First-principles data

PBEsol gives SiGe (C2/m) (-0.75% biaxial strain in the (100) plane) a hole mass (harmonic mean over directions) of 0.129 m_e.

PBEsol gives Ti₃SiO₈ (P2/m) (-2.4% biaxial strain in the (001) plane) a hole mass (harmonic mean over directions) of 3.685 m_e, an energy relative to the unstrained cell of 12.61 meV/atom and a mean in-plane stress, positive in tension of -8.472 GPa.